DFT results

Ru(C5H4C2H5)2 adsorbed on a bare Al(111) slab, coverage 0.91 per nm², intact by r2SCAN+rVV10 -> surface preparation energy (distortion to the adsorption geometry) 0.00 eV, molecular deformation energy on adsorption 0.01 eV, interaction energy of adsorbate and substrate frozen in their adsorbed geometries -0.69 eV, nonlocal dispersion component of E_ads -0.52 eV